Simulation summary

compound & system & functional & remark & Eckart tunneling factor at the highest transition state (100 °C) & Eckart tunneling factor at the highest transition state (200 °C) & Eckart tunneling factor at the highest transition state (300 °C) & Eckart tunneling factor at the highest transition state (400 °C) \\
\hline
gas-phase formation of AlH(CH3S)(CH3) and CH4 from AlH(CH3)2 and CH3SH by protonolysis & - & ωB97M-V//ωB97X-D3(BJ) & - & 2.4 & 1.7 & 1.5 & 1.3 \\
the gas-phase ligand exchange RuF5 + SiCl4 → RuClF4 + SiCl3F & - & ωB97M-V//ωB97X-D3(BJ) & - & 1 & 1 & 1 & 1 \\
gas-phase reaction between SiH(CH3)3 and GeH2 yielding the insertion product CH3GeH2SiH(CH3)CH3 & - & ωB97M-V//ωB97X-D3(BJ) & - & 1.1 & 1.1 & 1 & 1 \\
gas-phase protolysis TiCpCl3 + HCl → TiCl4 + CpH & - & ωB97M-V//ωB97X-D3(BJ) & - & 1.8 & 1.4 & 1.3 & 1.2 \\
gas-phase reaction RuCp2 + Si(NH2)(OSiH3)3 → Ru(NH2)Cp + Si(OSiH3)3(cyclo[CHCHCHCHCH]) & second reactant: a molecular model of an amino group on oxide; surface modeled: silicon oxynitride & ωB97M-V//ωB97X-D3(BJ) & another of the model's groups binds in the highest saddle, which may lie too low & 1 & 1 & 1 & 1 \\
gas-phase ligand exchange between MoCl5 and Al(N(CH3)2)3 to form Mo(N(CH3)2)Cl4 and Al(N(CH3)2)2Cl & - & ωB97M-V//ωB97X-D3(BJ) & - & 1 & 1 & 1 & 1 \\
protolysis reaction NbF5(g) + CH3C(O)OH(g) → Nb(CH3C(O)O)F4(g) + HF(g) & - & ωB97M-V//ωB97X-D3(BJ) & - & 1 & 1 & 1 & 1 \\
gas-phase protolysis Ti(N(CH3)2)2Cl2 + HCl → Ti(N(CH3)2)Cl3 + HN(CH3)2 & - & ωB97M-V//ωB97X-D3(BJ) & - & 1 & 1 & 1 & 1 \\
gas-phase formation of WO2(OH)2 and HCl from WO2(OH)Cl and H2O by protonolysis & - & ωB97M-V//ωB97X-D3(BJ) & - & 1.5 & 1.3 & 1.2 & 1.1 \\
the gas-phase protolysis Cu(acac)2 + HN(CH3)2 → Cu(N(CH3)2)(acac) + Hacac & Hacac: acetylacetone (enol), acac: acetylacetonate & ωB97M-V//ωB97X-D3(BJ) & - & 1 & 1 & 1 & 1 \\
gas-phase formation of Mo(OOH)Cl3 and HCl from MoCl4 and H2O2 by protonolysis & - & ωB97M-V//ωB97X-D3(BJ) & - & 1.5 & 1.3 & 1.2 & 1.2 \\
the gas-phase protolysis AlH(CH3)2 + CH3CH2OH → AlH(CH3CH2O)(CH3) + CH4 & - & ωB97M-V//ωB97X-D3(BJ) & - & 1 & 1 & 1 & 1 \\